DFT results

| crystal | case | functional | remark | result |
|---|---|---|---|---|
| SnSSe-over-ZrS2 heterostructure (Se-Sn-S upward) with a top-layer displacement of 5/6 along the long cell diagonal relative to AbC CbA stacking | sites lettered from the bottom, anions in capitals, strained to a common lattice, AbC AcB is at 1/3 | r²SCAN+rVV10 | not checked against measurements | E − E(AbC AcB) 46.99 meV per unit cell; perpendicular distance between facing atomic planes of neighbouring layers 3.448 Å; potential step ΔV (upper minus lower vacuum) -232.3 mV |
| antiparallel bilayer of CdI2-type ZnBr2 on SnSe2 midway between AbC AcB and AbC BaC stacking | sites lettered from the bottom, anions in capitals, strained to a common lattice | DFT-LDA | not checked against measurements | E − E(AbC AcB) 15.53 meV per unit cell; perpendicular distance between facing atomic planes of neighbouring layers 3.188 Å; potential step ΔV (upper minus lower vacuum) 127.5 mV |
| SnSSe (Se-Sn-S upward) on HfSe2, AbC BaC stacked heterobilayer | sites lettered from the bottom, anions in capitals, strained to a common lattice | HSE06-D3(BJ) on r²SCAN+rVV10 geometries | not checked against measurements; sensitive to the layer spacing, which this method didn't relax | E − E(AbC AcB) 19.37 meV per unit cell |
| ZrSSe-over-HfSe2 heterostructure (S-Zr-Se upward) with a top-layer displacement of 1/6 along the long cell diagonal relative to AbC CbA stacking | sites lettered from the bottom, anions in capitals, strained to a common lattice, AbC AcB is at 1/3 | r²SCAN+rVV10 | not checked against measurements | E − E(AbC AcB) 37.89 meV per unit cell; perpendicular distance between facing atomic planes of neighbouring layers 3.423 Å; potential step ΔV (upper minus lower vacuum) -93.8 mV |